Simulation summary

Calculations on the ligand transfer O* + PCl3 → O-PCl2* + Cl*, which hands Cl to a top In atom (originally bonded to 5 O) on bare bixbyite In2O3(111) (1.78 nm² cell) with r2SCAN+rVV10 yield a Bader charge of the reacting In atom at the transition state of 1.93 e, a Bader charge of the reacting O atom at the transition state of -1.21 e, a Bader charge of the reacting P atom at the transition state of 1.48 e and a Bader charge of the reacting Cl atom at the transition state of -0.54 e.